adsorbed layer of O atoms on Al/Co-terminated CoAl(110), 0.91 nm² cell by rev-vdW-DF2 (remark: the surface itself rearranges; the program warned about an electronic state) -> work function of the adsorbate-covered surface at 13.2 per nm² 5.11 eV, mean net charge per adsorbate from Bader analysis, coverage 13.2 per nm² -1.52 e
adlayer of NH3 on the Al termination of Al3Ta(110), 1.4 nm² cell by rev-vdW-DF2 -> work function of the adsorbate-covered surface at 5.7 per nm² 2.21 eV, mean net charge per adsorbate from Bader analysis, coverage 5.7 per nm² -0.20 e
CHC/Ru(10-15), 1.35 nm² cell by rev-vdW-DF2 -> work function of the adsorbate-covered surface at 5.9 per nm² 4.31 eV, mean net charge per adsorbate from Bader analysis, coverage 5.9 per nm² -0.67 e, work function of the adsorbate-covered surface at 7.4 per nm² 4.08 eV, mean net charge per adsorbate from Bader analysis, coverage 7.4 per nm² -0.65 e, work function of the adsorbate-covered surface at 8.1 per nm² 3.93 eV, mean net charge per adsorbate from Bader analysis, coverage 8.1 per nm² -0.62 e
bare NiSi(010), in the setting Pnma, whose b is the shortest axis, 1.13 nm² cell by RPBE//r2SCAN+rVV10 -> vacuum level relative to the Fermi level 4.55 eV
initially bare TiN(100), after adsorbing 5.6 Br per nm², 0.71 nm² cell by RPBE//r2SCAN+rVV10 -> vacuum level relative to the Fermi level 5.55 eV, work function change relative to the unmodified surface 2.92 eV
cubic NiAl in Pm-3m, free-standing (111) slab, 1.07 nm thick,, 13 atomic layers, both faces Al-terminated, with 7.1 H atoms/nm² adsorbed in an ordered layer on the top face by r2SCAN (remark: this method missed its lab check on elements' work functions) -> electron work function W, mean of the top and bottom sides 4.05 eV
an adlayer of NH3 on Mo/N-terminated β-Mo2N(001), 1.08 nm² cell by rev-vdW-DF2 (remark: at best metastable in rev-vdW-DF2) -> work function of the adsorbate-covered surface at 9.3 per nm² 2.48 eV, mean net charge per adsorbate from Bader analysis, coverage 9.3 per nm² -0.12 e
iridium (111) surface, bare before adsorption, with 3.9 × 10¹⁴ Br atoms/cm² adsorbed, 0.76 nm² cell by RPBE//r2SCAN+rVV10 (remark: r2SCAN+rVV10 missed its lab check on level shifts) -> vacuum level relative to the Fermi level 4.42 eV, work function change relative to the unmodified surface -0.94 eV
cubic W in Im-3m, free-standing (110) slab, 0.67 nm thick,, 3 atomic layers, with 7 F atoms/nm² adsorbed in an ordered layer on the top face by RPBE on rescaled r2SCAN geometries (remark: this method missed its lab check on elements' work functions) -> electron work function W, mean of the top and bottom sides 4.93 eV
coherent epitaxial Ni film on Rh(110), 3 monolayers by r2SCAN+rVV10 (remark: the slab's magnetism may be an artefact; two layers have merged into one denser, buckled layer) -> electronic work function (EWF) 4.65 eV, minimum interatomic distance between the first monolayer and substrate Rh 2.47 Å, Bader atomic charge averaged over the first layer 0.10 e, magnitude of the Hirshfeld spin moment per top-layer atom 0.98 μ_B, E_d − E_F of the surface layer -1.91 eV
TiAl in P4/mmm, free-standing 0.23 nm thick (111) film, indices of the four-atom cell, 1 atomic layer by PBEsol on rescaled r2SCAN geometries (remark: this method missed its lab check on elements' work functions) -> workfunction ϕ 4.46 eV
pseudomorphic Al on Pt(111), 2 monolayers by r2SCAN+rVV10 (remark: the slab's magnetism may be an artefact) -> electronic work function (EWF) 4.02 eV, minimum interatomic distance between the first monolayer and substrate Pt 2.53 Å, Bader atomic charge averaged over the first layer 1.25 e, magnitude of the Hirshfeld spin moment per top-layer atom 0.00 μ_B
single Au atom on free-standing monolayer 1H-TaS2 with one S of the top layer substituted by O, where it lands from above, in a periodic sheet of 48 atoms by rev-vdW-DF2 -> work function Φ from the vacuum level on the atom's side 5.69 eV
copper (111) surface, bare before adsorption, with 13.7 × 10¹⁴ O atoms/cm² adsorbed, 0.66 nm² cell by rev-vdW-DF2//r2SCAN+rVV10 (remark: a rebuilt layer, which a real surface needn't reach; r2SCAN+rVV10 missed its lab check on level shifts) -> vacuum level relative to the Fermi level 5.41 eV, work function change relative to the unmodified surface 0.35 eV
aluminum (111) surface, bare before adsorption, with 14.5 × 10¹⁴ H atoms/cm² adsorbed, 0.83 nm² cell by rev-vdW-DF2//r2SCAN+rVV10 (remark: a rebuilt layer, which a real surface needn't reach; r2SCAN+rVV10 missed its lab check on level shifts) -> vacuum level relative to the Fermi level 4.49 eV, work function change relative to the unmodified surface 0.25 eV
SiF on Ni-terminated delta-Ni2Si(100), cell setting b < a < c, 1.05 nm² cell by rev-vdW-DF2 (remark: the surface itself rearranges; at best metastable in rev-vdW-DF2) -> work function of the adsorbate-covered surface at 15.3 per nm² 6.40 eV, mean net charge per adsorbate from Bader analysis, coverage 15.3 per nm² 0.23 e
cubic Mo in Im-3m, isolated [100] nanowire with a diameter of 1.01 nm, made, 16 atoms per repeat by PBEsol on rescaled r2SCAN geometries (remark: this method missed its lab check on elements' work functions) -> workfunction ϕ 4.12 eV
coherent epitaxial Al film on Au(100), 2 monolayers by r2SCAN+rVV10 -> electronic work function (EWF) 4.59 eV, minimum interatomic distance between the first monolayer and substrate Au 2.70 Å, Bader atomic charge averaged over the first layer 0.98 e, magnitude of the Hirshfeld spin moment per top-layer atom 0.00 μ_B
an adlayer of (CH3)3CN on Si-terminated TaSi2(10-12), 1.53 nm² cell by rev-vdW-DF2 (remark: the surface itself rearranges; may be far too high, as forms that rebuild the surface were set aside) -> work function of the adsorbate-covered surface at 4.6 per nm² 3.40 eV, mean net charge per adsorbate from Bader analysis, coverage 4.6 per nm² -1.37 e
coherent epitaxial Zn layer on clean ZrN(100), 2 monolayers by r2SCAN+rVV10 -> electronic work function (EWF) 4.16 eV, minimum interatomic distance between the first monolayer and substrate N 2.17 Å, Bader atomic charge averaged over the first layer 0.06 e, magnitude of the Hirshfeld spin moment per top-layer atom 0.00 μ_B
atomic iodine adsorbed as a layer on Si-terminated NiSi2(111), 1.15 nm² cell by rev-vdW-DF2 -> work function of the adsorbate-covered surface at 0.9 per nm² 4.91 eV, mean net charge per adsorbate from Bader analysis, coverage 0.9 per nm² -0.43 e, work function of the adsorbate-covered surface at 1.7 per nm² 5.06 eV, mean net charge per adsorbate from Bader analysis, coverage 1.7 per nm² -0.43 e, work function of the adsorbate-covered surface at 2.6 per nm² 5.20 eV, mean net charge per adsorbate from Bader analysis, coverage 2.6 per nm² -0.42 e
cubic RuAl in Pm-3m, free-standing (110) slab, 1.9 nm thick,, 9 atomic layers, with 7.9 O atoms/nm² adsorbed in an ordered layer on the top face by PBEsol on rescaled r2SCAN geometries (remark: this method missed its lab check on elements' work functions) -> electron work function W, mean of the top and bottom sides 5.28 eV
H-covered Co(0001) surface (atomic H adlayer), 0.85 nm² cell by rev-vdW-DF2 -> work function of the adsorbate-covered surface at 23.5 per nm² 5.09 eV, mean net charge per adsorbate from Bader analysis, coverage 23.5 per nm² -0.25 e
TiSi(210) slab (bulk axes b < c < a) with a layer of Ti adatoms on its Si-terminated surface, 0.97 nm² cell by rev-vdW-DF2 (remark: lies above a mixture of thinner and denser layers in rev-vdW-DF2; the program warned about an electronic state) -> work function of the adsorbate-covered surface at 12.3 per nm² 4.25 eV, mean net charge per adsorbate from Bader analysis, coverage 12.3 per nm² 0.27 e
an adlayer of CH3CH(CH3)O on Si/Ti-terminated C54-TiSi2(131) (axes a < b < c), 1.11 nm² cell by rev-vdW-DF2 (remark: a forced packing, past saturation) -> work function of the adsorbate-covered surface at 6.3 per nm² 3.11 eV, mean net charge per adsorbate from Bader analysis, coverage 6.3 per nm² -0.71 e
tetragonal WSi2 in I4/mmm, isolated [100] nanowire with a diameter of 1.06 nm, made, 21 atoms per repeat, as W7Si14 by r2SCAN (remark: this method missed its lab check on elements' work functions; magnetic here, unlike the bulk, perhaps spuriously) -> workfunction ϕ 4.77 eV
pseudomorphic Pt on V(110), 1 monolayer by r2SCAN+rVV10 (remark: the slab's magnetism may be an artefact) -> electronic work function (EWF) 4.56 eV, minimum interatomic distance between the first monolayer and substrate V 2.61 Å, Bader atomic charge averaged over the first layer -0.49 e, magnitude of the Hirshfeld spin moment per top-layer atom 0.00 μ_B, E_d − E_F of the surface layer -3.22 eV
coherent epitaxial Al layer on clean MgO(100), 2 monolayers by r2SCAN+rVV10 -> electronic work function (EWF) 4.27 eV, minimum interatomic distance between the first monolayer and substrate O 2.16 Å, Bader atomic charge averaged over the first layer -0.03 e, magnitude of the Hirshfeld spin moment per top-layer atom 0.00 μ_B
coherent epitaxial Pd film on V(100), 1 monolayer by r2SCAN+rVV10 (remark: the slab's magnetism may be an artefact) -> electronic work function (EWF) 4.58 eV, minimum interatomic distance between the first monolayer and substrate V 2.60 Å, Bader atomic charge averaged over the first layer -0.67 e, magnitude of the Hirshfeld spin moment per top-layer atom 0.00 μ_B, E_d − E_F of the surface layer -2.81 eV
cubic Nb in Im-3m, isolated [110] nanowire with a diameter of 1.34 nm, made, 36 atoms per repeat by PBEsol on rescaled r2SCAN geometries (remark: this method missed its lab check on elements' work functions) -> workfunction ϕ 3.77 eV
one Ir atom on free-standing graphene with a single C vacancy under 4% biaxial tensile strain, where it lands, in a periodic sheet of 71 atoms by r2SCAN+rVV10 -> work function Φ from the vacuum level on the atom's side 4.36 eV
adlayer of OH on silicon-terminated RhSi (011) of MnP prototype (lattice constants b < a < c), 1.58 nm² cell by rev-vdW-DF2 (remark: the surface itself rearranges) -> work function of the adsorbate-covered surface at 11.4 per nm² 5.04 eV, mean net charge per adsorbate from Bader analysis, coverage 11.4 per nm² -0.75 e